First-principles data

OsReO₆ [P4/mmm, tetragonal] was studied in DFT (PBEsol), where its volume per atom equals 13.1 Å^3/atom.